Calculated properties

Within PBEsol, the GeSi₄C(112̄0) surface (P3m1, #156) (3.6 Å thick) is found to have an E_surf of 0.74 J/m^2.
The (001) surface of Ta3Ge4Si2 (C2) (20.0 Å film) was studied in MS2, where its workfunction equals 4.36 eV.
Al₆ZrHf (Cmcm, #63) was studied in PBE, where its atomic volume equals 17.3 Å^3/atom.
Within PBEsol, the TiHfSi₄(010) surface (Amm2, #38) (5.4 Å thick) is found to have a workfunction of 4.56 eV.